DFT results

Task: estimate the r2SCAN+rVV10 result for NaCl-type LaTe.
Answer: volumetric mass density 6.56 g/cm3, cohesive energy 5.21 eV/atom and DOS at the Fermi level 0.694 per eV per atom
Experiment gives it a density of 6.68 g/cm³ (cubic, theoretical density).